Computed values

## dried non-crystalline SiO2 featuring exposed, strained Si sites and free OH groups at an areal density of 1.4 nm⁻², MoCl5 adsorbed on a full inhibitor layer of aniline (bound by aniline → C6H6N* + H*; 1.4 per nm²), less one molecule per cell,, A = 1.45 nm² per cell
r2SCAN+rVV10 results
remark: not checked against measurements; one patch of a glass that a learned potential made; the slab has a lower form
molecular adsorption energy (negative if bound): -1.02 eV

## bare W(110), tris(dimethylamino)silane adsorbed on a full inhibitor layer of butanethiol (bound by BuSH → C4H9* + S* + ½ H2; 2.7 per nm²), less one molecule per cell,, 1.48 nm² cell
rev-vdW-DF2//r2SCAN+rVV10 results
remark: not checked against measurements
molecular adsorption energy (negative if bound): -0.83 eV